Simulation summary

| crystal | space group | theory | percentage of solar radiation absorbed by an opaque slab [%] | daylight transmittance of a 10 nm film [%] | hyperbolic spectral bandwidth Δ(ħω) [eV] | average interband ε₂ between 800 and 2500 nm |
|---|---|---|---|---|---|---|
| monoclinic SnN2Te2 | C2/m | r2SCAN+rVV10 | 71 | 51 | 0.00 | 1.9 |